Computed values

Crystal & Functional & Remark & Log10 of the backward rate constant in s⁻¹ (300 °C, per site at unit coverages) \\
\hline
the reaction Mo(CH3)Cl3* → MoCl3* + CH3* on Mo(110) & harmonic transition-state theory on rev-vdW-DF2 & this method missed its lab check on barriers; further bonds break past the saddle & 13.1 \\
MoSi2(112) surface reaction cyclo[CH2CH2CH2CHCH]* → cyclo[CH2CH2CHCHCH]* + H* (tetragonal crystal structure, silicon termination) & harmonic transition-state theory on RPBE//rev-vdW-DF2 & the surface itself rearranges & 7.3 \\
loss of one Cl atom from adsorbed Ti(CH3)Cl2 to the surface, forming Ti(CH3)Cl* and Cl*, on Si-terminated TiSi2 (C54) (111) & harmonic transition-state theory on rev-vdW-DF2 & this method missed its lab check on barriers & 10.7 \\